Computed values

Co4Sr3RaO12 in P1 by r2SCAN+U shifted to the HSE06 gap -> onset of direct absorption at 1 per μm 2.87 eV, computed onset above band gap 0.11 eV, onset of direct absorption at 10 per μm 3.24 eV, direct absorption at 589 nm 0.00 per μm, efficiency of an ideal solar cell 0.5 μm thick by direct absorption 6.1 %
Pd2P2O7 in C2/m by r2SCAN shifted to the HSE06 gap -> onset of direct absorption at 1 per μm 3.06 eV, computed onset above band gap 0.29 eV, onset of direct absorption at 10 per μm 3.44 eV, direct absorption at 589 nm 0.00 per μm, efficiency of an ideal solar cell 0.5 μm thick by direct absorption 4.2 %
AgBO2 in C2/m by r2SCAN shifted to the HSE06 gap -> onset of direct absorption at 1 per μm 4.13 eV, computed onset above band gap 0.91 eV, onset of direct absorption at 10 per μm 4.92 eV, direct absorption at 589 nm 0.00 per μm, efficiency of an ideal solar cell 0.5 μm thick by direct absorption 0.7 %
Sr2CdWO6 in P21/c by r2SCAN shifted to the HSE06 gap -> onset of direct absorption at 1 per μm 4.81 eV, computed onset above band gap 0.12 eV, onset of direct absorption at 10 per μm 4.94 eV, direct absorption at 589 nm 0.00 per μm, efficiency of an ideal solar cell 0.5 μm thick by direct absorption 0.0 %
manganese(IV) carbonate in R-3 by r2SCAN+U+rVV10 shifted to the HSE06 gap -> onset of direct absorption at 1 per μm 3.24 eV, computed onset above band gap 0.02 eV, onset of direct absorption at 10 per μm 3.26 eV, direct absorption at 589 nm 0.00 per μm, efficiency of an ideal solar cell 0.5 μm thick by direct absorption 2.6 %
Rb2TeCl4F2 in C2/m by r2SCAN+rVV10 shifted to the HSE06 gap -> onset of direct absorption at 1 per μm 3.91 eV, computed onset above band gap 0.31 eV, onset of direct absorption at 10 per μm 3.92 eV, direct absorption at 589 nm 0.00 per μm, efficiency of an ideal solar cell 0.5 μm thick by direct absorption 0.1 %
CuYb2Ge4O12 in P-1 by r2SCAN shifted to the HSE06 gap -> onset of direct absorption at 1 per μm 4.60 eV, computed onset above band gap 0.29 eV, onset of direct absorption at 10 per μm 4.73 eV, direct absorption at 589 nm 0.00 per μm, efficiency of an ideal solar cell 0.5 μm thick by direct absorption 0.0 %
CoCaP2O7 in P-1 by r2SCAN+U shifted to the HSE06 gap -> onset of direct absorption at 1 per μm 5.20 eV, computed onset above band gap 0.25 eV, onset of direct absorption at 10 per μm 7.53 eV, direct absorption at 589 nm 0.00 per μm, efficiency of an ideal solar cell 0.5 μm thick by direct absorption 0.0 %
C14H22Cl4N2NiO10 in P-1 by r2SCAN+rVV10 shifted to the HSE06 gap -> onset of direct absorption at 1 per μm 5.46 eV, computed onset above band gap 0.53 eV, onset of direct absorption at 10 per μm 5.69 eV, direct absorption at 589 nm 0.00 per μm, efficiency of an ideal solar cell 0.5 μm thick by direct absorption 0.0 %
C14H14AgClN4O6 in C2/c by r2SCAN+rVV10 shifted to the HSE06 gap -> onset of direct absorption at 1 per μm 3.62 eV, computed onset above band gap 0.01 eV, onset of direct absorption at 10 per μm 4.99 eV, direct absorption at 589 nm 0.00 per μm, efficiency of an ideal solar cell 0.5 μm thick by direct absorption 0.8 %
C14H24FeKN8 in I4/m by r2SCAN+rVV10 shifted to the HSE06 gap -> onset of direct absorption at 1 per μm 4.74 eV, computed onset above band gap 1.61 eV, onset of direct absorption at 10 per μm 4.79 eV, direct absorption at 589 nm 0.00 per μm, efficiency of an ideal solar cell 0.5 μm thick by direct absorption 0.1 %
Hg2Li2TeO6 in C2/m by r2SCAN shifted to the HSE06 gap -> onset of direct absorption at 1 per μm 3.75 eV, computed onset above band gap 0.46 eV, onset of direct absorption at 10 per μm 4.49 eV, direct absorption at 589 nm 0.00 per μm, efficiency of an ideal solar cell 0.5 μm thick by direct absorption 0.3 %
KBBr3 in P21/c by r2SCAN+rVV10 shifted to the HSE06 gap -> onset of direct absorption at 1 per μm 5.70 eV, computed onset above band gap 0.15 eV, onset of direct absorption at 10 per μm 5.86 eV, direct absorption at 589 nm 0.00 per μm, efficiency of an ideal solar cell 0.5 μm thick by direct absorption 0.0 %
Tl3YB2O6 in P-3m1 by r2SCAN shifted to the HSE06 gap -> onset of direct absorption at 1 per μm 3.54 eV, computed onset above band gap 0.09 eV, onset of direct absorption at 10 per μm 3.56 eV, direct absorption at 589 nm 0.00 per μm, efficiency of an ideal solar cell 0.5 μm thick by direct absorption 1.1 %
Nd(NO3)3·6H2O in P-1 by r2SCAN+rVV10 shifted to the HSE06 gap (remark: 4f levels left out) -> onset of direct absorption at 1 per μm 5.87 eV, computed onset above band gap 0.51 eV, onset of direct absorption at 10 per μm 6.51 eV, direct absorption at 589 nm 0.00 per μm, efficiency of an ideal solar cell 0.5 μm thick by direct absorption 0.0 %
TlCuSeO5H in P21/m by r2SCAN shifted to the HSE06 gap -> onset of direct absorption at 1 per μm 4.07 eV, computed onset above band gap 0.23 eV, onset of direct absorption at 10 per μm 4.43 eV, direct absorption at 589 nm 0.00 per μm, efficiency of an ideal solar cell 0.5 μm thick by direct absorption 0.0 %